We ran GGA-PBEsol on Ag2ZnTiS3Te (Cm) (remark: doubtful: the gap is so narrow that the bands may be inverted) and found that its direction-averaged hole mass mh (harmonic mean) is 0.917 mₑ.

When Hg2MnZnS2Se2 (P1) is calculated with r²SCAN+rVV10, the net spin moment is 0.00 Bohr magnetons per atom.